Task: estimate the r²SCAN on HSE06 geometries result for Ta on Al's site in wurtzite AlN (space group P63mc) (charge -1, spin 3/2, about Cs symmetry, nucleus: Al with 4 N at 1.86 to 1.95 Å, 2.93 Å from the atom with the most spin, mean of 2 alike) (remark: sensitive to the k-mesh).
Answer: ²⁷Al CQ -4.62 MHz and ∫(ρ↑ − ρ↓) dV over the atom's Voronoi cell 0.136 electrons